DFT results

[DFT-HSE06] AlN, Y atom occupying an Al lattice site paired with a N-site vacancy, charge +2, spin 1/2, about Cs symmetry, nucleus: N with 4 Al at 1.82 to 1.91 Å, 1.82 Å from the atom with the most spin, mean of 2 alike: isotropic hyperfine parameter A_iso of ¹⁴N = 5.28 MHz, dipolar hyperfine coupling T of ¹⁴N (A∥ = A_iso + 2T) = 1.55 MHz, atomic spin population (Voronoi partitioning) = 0.030 electrons, s-orbital spin population in the atom's PAW sphere = 0.002 electrons, spin-up minus spin-down p occupation in the atom's PAW sphere = 0.019 electrons